Computed values

| formula | space group | system | functional | remark | ionization energy [eV] |
|---|---|---|---|---|---|
| KNaMoO$_2$F$_4$ | P4/nmm, No. 129 | (100) facet, 12.0 Å thick film | BLYP | doubtful: the cells may differ in a second way, such as a distortion that only some of them made, so their differences needn't come from the stated change | 6.57 |
| BiTe2 | C2/m | sheet, 3 layers | optB86b-vdW | - | 4.61 |
| CsCrVCl$_6$ | P312, No. 149 | (11-20) facet, 9.3 Å thick film | DFT (r2SCAN) | - | 5.23 |
| CdCl$_2$ | R-3m, No. 166 | free-standing 2D crystal, N = 3 layers | r²SCAN+D3(BJ) | - | 8.34 |
| InCrS3 | Cmc21 | sheet, 2 layers | DFT (r2SCAN) | - | 6.37 |
| Sr$_2$RuH$_6$ | Fm-3m, No. 225 | (111) facet, 13.0 Å thick film | DFT (LDA) | - | 3.32 |
| ScAgSnS$_3$ | Cmcm, No. 63 | (010) facet, 13.7 Å thick film | GAM | - | 5.10 |
| Mg$_3$MnO$_4$ | I4/mmm, No. 139 | (100) facet, 8.5 Å thick film | DFT (r2SCAN) | not the ground state | 2.40 |